Calculated properties

Within Boltzmann equation in r2SCAN+rVV10, HgCd3Se4 (space group P-4m2, no. 115) (temperature: 300) is found to have a mode-averaged phonon linewidth normalized by frequency at 300 K in r2SCAN with van der Waals corrections of 5.1 % and a relative coherence contribution to the lattice thermal conductivity at 300 K (BTE, r2SCAN) of 11.29 %.
Within Boltzmann equation in r2SCAN+rVV10, CdZn2As2 (space group P42/nmc, no. 137) (temperature: 300) is found to have a mode-averaged phonon linewidth normalized by frequency at 300 K in r2SCAN with van der Waals corrections of 8.9 %.
Within Boltzmann equation in r2SCAN+rVV10, KBa6Ag3Te14 (space group P63/mcm, no. 193) (temperature: 300) is found to have a mode-averaged phonon linewidth normalized by frequency at 300 K in r2SCAN with van der Waals corrections of 3.6 % and a coherence fraction κ_C/(κ_P + κ_C) at 300 K in vdW-corrected r2SCAN of 29 %.
Within Boltzmann equation in r2SCAN+rVV10, Ta2CS2 (space group P3m1, no. 156) (temperature: 300) is found to have a mode-averaged phonon linewidth normalized by frequency at 300 K in r2SCAN with van der Waals corrections of 0.2 % and a relative coherence contribution to the lattice thermal conductivity at 300 K (BTE, r2SCAN) of 0.04 %.
Cs2SiTe3 (space group C2/m, no. 12) (temperature: 300) was studied in Boltzmann equation in r2SCAN+rVV10, where its mode-averaged phonon linewidth normalized by frequency at 300 K in r2SCAN with van der Waals corrections equals 9.0 %.
Within Boltzmann equation in r2SCAN+rVV10, Sr4Ga8Ge15 (space group R3, no. 146) is found to have a mode-averaged phonon linewidth normalized by frequency at 300 K in r2SCAN with van der Waals corrections of 11.3 %.
InGa4S5 (space group Pnnm, no. 58) (temperature: 300) was studied in Boltzmann equation in r2SCAN+rVV10, where its mode-averaged phonon linewidth normalized by frequency at 300 K in r2SCAN with van der Waals corrections equals 0.7 % and its relative coherence contribution to the lattice thermal conductivity at 300 K (BTE, r2SCAN) equals 2.00 %.
K10Cd4Si4S17 (space group R3c, no. 161) (temperature: 300) was studied in Boltzmann equation in r2SCAN+rVV10, where its mode-averaged phonon linewidth normalized by frequency at 300 K in r2SCAN with van der Waals corrections equals 10.3 %.
CuHg2GaTe4 (space group I-42m, no. 121) (temperature: 300) was studied in Boltzmann equation in r2SCAN+rVV10, where its mode-averaged phonon linewidth normalized by frequency at 300 K in r2SCAN with van der Waals corrections equals 4.0 % and its relative coherence contribution to the lattice thermal conductivity at 300 K (BTE, r2SCAN) equals 5.90 %.
Within Boltzmann equation in r2SCAN+rVV10, Cd3Zn5Br16 (space group C2, no. 5) (temperature: 300) is found to have a mode-averaged phonon linewidth normalized by frequency at 300 K in r2SCAN with van der Waals corrections of 3.9 % and a coherence fraction κ_C/(κ_P + κ_C) at 300 K in vdW-corrected r2SCAN of 48 %.
Within Boltzmann equation in r2SCAN+rVV10, Ca2MgBi2 (space group Pm, no. 6) (temperature: 300) is found to have a mode-averaged phonon linewidth normalized by frequency at 300 K in r2SCAN with van der Waals corrections of 2.8 % and a coherence fraction κ_C/(κ_P + κ_C) at 300 K in vdW-corrected r2SCAN of 24 %.
Within Boltzmann equation in r2SCAN+rVV10, Ba2Pr3As4Br (space group R-3m) (temperature: 300) is found to have a mode-averaged phonon linewidth normalized by frequency at 300 K in r2SCAN with van der Waals corrections of 0.8 % and a relative coherence contribution to the lattice thermal conductivity at 300 K (BTE, r2SCAN) of 3.12 %.